Computed values

1. Li1 Pt5 in #191: revPBE formation energy -0.13 eV per atom